First-principles data

A Cl atom (in C10H10ClHf; bonded to Hf, and to Ru of the surface) of reacted HfCp2Cl2 (split into C10H10ClHf (on Ru) and Cl (on Ru)) on bare (0001)-oriented ruthenium surface (surface coverage 0.99 nm⁻²) was studied in RPBE ΔSCF on r2SCAN+rVV10 geometries (remark: its lab check passed, but had no case like this; other products may be lower), where its Cl 2p3/2 binding energy (referenced to the Fermi level, calibrated to one measured line) equals 199.00 eV.